Calculated properties

According to ωB97M-V//PBE0-D3(BJ), gaseous RuHF5 (remark: a species has a lower, rearranged form) has an energy of the BS singlet above the triplet of 28.4 kJ/mol.
According to HSE06 on r²SCAN+rVV10 geometries, an α-In2Se3-type monolayer of In2S3 in its polar form (the polar form is taken with its fourfold metal below and sixfold above, in an applied vertical field D/ε0, positive upward, atoms held fixed, steps are vacuum above minus below, without the applied field's own drop) (remark: not checked against measurements) has a step in electrostatic potential at an applied E-field of -2 V nm⁻¹ of -3213.3 mV, a step in electrostatic potential at an applied E-field of 0 V nm⁻¹ of -1691.3 mV and a step in electrostatic potential at an applied E-field of 2 V nm⁻¹ of -167.2 mV.
According to transition-state theory on optB88-vdW//r²SCAN+rVV10, the reaction [C4H4N]* + Mo(CO)6 → [C4H4N]Mo(CO)5* + CO at a full inhibitor layer of pyrrole (bound by pyrrole → C4H4N* + ½ H2; 4.6 per nm²) on bare Mo(110) (1.54 nm² cell, gas at 10 Pa) (remark: not checked against measurements; with estimated vibrations) has a log10 of the net rate per site in s⁻¹ at 150 °C, ignoring competing reactions of -6.5, a log10 of the net rate per site in s⁻¹ at 250 °C, ignoring competing reactions of -6.0 and a log10 of the net rate per site in s⁻¹ at 350 °C, ignoring competing reactions of -5.5.
According to transition-state theory on HSE06-D3(BJ)//r²SCAN+rVV10, the reaction O-H* + Ru(EtCp)2 → O-Ru(EtCp)* + EtCpH (Ru(EtCp)2 = bis(ethylcyclopentadienyl)ruthenium) at a full inhibitor layer of pivalic acid (bound by tBuCOOH + OH* → C5H9O2* + H2O; 0.7 per nm²) on methylated a-SiO2 slab modeling SiOCH, bearing 2.8 Si-CH3 groups and 1.4 OH groups per nm² (1.45 nm² cell, gas at 10 Pa) (remark: not checked against measurements; one patch of a glass that a learned potential made; the slab may have a lower form; with estimated vibrations) has an Arrhenius Ea of the reaction from the adsorbed state at 250 °C of 2.62 eV, a log10 of the rate constant from the adsorbed state in s⁻¹ at 250 °C of -12.0, a log10 of the backward rate constant (s⁻¹) at 250 °C of 7.6, an Ea,des of the gaseous product at 250 °C (Arrhenius) of 1.12 eV, a decadic logarithm of the rate constant for release of the gaseous product from the surface in s⁻¹ at 250 °C of 8.5 and a base-10 logarithm of the reactive sticking coefficient, 250 °C of -23.3.
According to transition-state theory on r²SCAN+rVV10, the reaction C5H14NSi* + H2O → SiMe3(NMe2) + OH* at a full inhibitor layer of (dimethylamino)trimethylsilane (bound by SiMe3(NMe2) → SiC5H14N* + ½ H2; 2.0 per nm²) on clean W(110) (1.48 nm² cell, gas at 10 Pa) (remark: this method missed its lab check on layers' densities and losses; the loss may only thin the layer) has a log10 of the net rate per site in s⁻¹ at 150 °C, ignoring competing reactions of -2.4, a log10 of the net rate per site in s⁻¹ at 250 °C, ignoring competing reactions of -1.8, a log10 of the net rate per site in s⁻¹ at 350 °C, ignoring competing reactions of -1.4 and a log10 of the net rate per site in s⁻¹ at 450 °C, ignoring competing reactions of -1.1.
According to rev-vdW-DF2, an adlayer of CoCp on Al/Co-terminated CoAl(110) (1.6 nm² cell) (remark: the program warned about an electronic state) has a Φ(θ = 1.3 nm⁻²) of 4.32 eV, a mean Bader partial charge summed over each adsorbate, at 1.3 adsorbates per square nanometer of -0.34 e, a Φ(θ = 1.9 nm⁻²) of 4.27 eV, a mean Bader partial charge summed over each adsorbate, at 1.9 adsorbates per square nanometer of -0.41 e, a Φ(θ = 3.8 nm⁻²) of 4.06 eV and a mean Bader partial charge summed over each adsorbate, at 3.8 adsorbates per square nanometer of -0.46 e.
According to DD-PBE0 on r²SCAN geometries, interstitial Y in a-SiN:H with 20 at.% H (charge +2, Fermi level at mid-gap, mean over cells' lowest sites) (remark: not checked against measurements; the glass is a bond-switching model; charge or spin leaves the guest in some cells) has an E_sol (ref. free Y atom) of -4.28 eV.
According to PBEsol + a Boltzmann size-effect model, V in Im-3m (averaged over orientations, single crystal with fully diffuse surfaces) (remark: not checked against measurements; the mean free path is too short for Boltzmann transport to be reliable) has a ρ(295 K) of a square wire, w = h = 5 nm of 29.3 μΩ cm, a ρ(295 K) of a square wire, w = h = 10 nm of 26.0 μΩ cm, a ρ(295 K) of a square wire, w = h = 20 nm of 24.5 μΩ cm and a ρ(295 K) of a square wire, w = h = 50 nm of 23.6 μΩ cm.
At the rev-vdW-DF2//r²SCAN+rVV10 level, the reaction O-H* + O-SiMe2(NMe2)* → (O)2SiMe2* + HNMe2 (later ligand exchange; following O-H* + SiMe2(NMe2)2 → O-SiMe2(NMe2)* + HNMe2; the grafted Si is bonded to one O of the surface) on amorphous InGaZnO4 with a surface OH concentration of 6.9 per nm² (1.16 nm² cell) (remark: not checked against measurements; one patch of a glass that a learned potential made) shows a reaction energy to the separated products at the best site found of 0.25 eV.
At the r²SCAN level, ZnCaGe in P63/mmc, No. 194 (r2SCAN structure) shows a resistivity–mean free path product for transport along a, constant-λ approximation of 147 ×10⁻¹⁶ Ω m², a ρ₀λ product along c (constant mean free path approximation) of 141 ×10⁻¹⁶ Ω m² and a ratio λ/⟨σ⟩ of mean free path to direction-averaged conductivity (constant λ) of 145 ×10⁻¹⁶ Ω m².
According to harmonic transition-state theory on rev-vdW-DF2, the reaction CH3C(CH)O* → CH3C(C)O* + H* on Ru(10-15) (remark: this method missed its lab check on barriers) has a log10 of the forward rate constant in s⁻¹ at 200 °C of 13.0, a log10 of the forward rate constant in s⁻¹ at 300 °C of 13.1, a log10 of the forward rate constant in s⁻¹ at 400 °C of 13.1 and a base-10 logarithm of the per-site reverse rate constant in s⁻¹ at 300 °C and unit coverages of 4.7.
According to ωB97M-V//ωB97X-D3(BJ), gaseous GaMe(dmae) (name: (2-dimethylaminoethoxo)(methyl)gallium) has a gallium 4p content of the orbital containing the added electron in the relaxed negative ion of 34 %, a gallium 4s content of the orbital containing the added electron in the relaxed negative ion of 31 %, a carbon 2p content of the orbital containing the added electron in the relaxed negative ion of 18 %, an oxygen 2p content of the orbital containing the added electron in the relaxed negative ion of 5 %, a carbon 2s content of the orbital containing the added electron in the relaxed negative ion of 4 % and a fraction of the relaxed anion's excess-electron orbital outside the occupied free-atom shells of 5 %.
At the LDA level, BaZrO3 with the perovskite structure ((001) film at +3% biaxial strain, space group Ima2, pseudocubic axes a ≤ b) (remark: not checked against measurements; its symmetry isn't settled) shows a unit-cell edge length a of 4.270 Å, a length of lattice vector b of 4.270 Å, a unit-cell edge length c of 4.076 Å, a formula-unit volume of 74.32 Å^3 and an average bond angle at anions shared by neighboring octahedra of 169.9 degrees.
According to DD-PBE0, amorphous gallium zinc oxide (5:1 Ga:Zn) with one O replaced by N (at an O site originally bonded to Ga at 1.90 Å, Ga at 1.92 Å, Zn at 2.01 Å, Zn at 2.12 Å, Fermi level at the conduction band minimum, against ½N2 and ½O2) (remark: a learned potential made the glass; not checked against measurements, and a related check on crystals missed; one site in one model) has an E^f (q = +1) of 6.85 eV and an E^f (q = -1) of 2.63 eV.
At the r²SCAN ΔSCF on r²SCAN+rVV10 geometries level, a C atom (bonded to 3 H and Si; one of 2 alike) of intact adsorbed SiMe2Cl2 on RuAl(110) (clean surface) (coverage 1.00 per nm²) (remark: not checked against measurements; at best metastable, as a reacted form is lower) shows an initial-state part of the C 1s shift (relative to C bonded to 3 H and Si in gaseous SiMe2Cl2, after adding the adsorbate-free surface's work function) of 1.11 eV.
According to r²SCAN-D4//ωB97X-D3(BJ), the process e⁻ + Ca(OH)2 → Ca(OH) + OH⁻ (dissociative attachment, gas phase) (remark: not checked against measurements) has an Eth (thermochemical, 0 K) of 2.93 eV.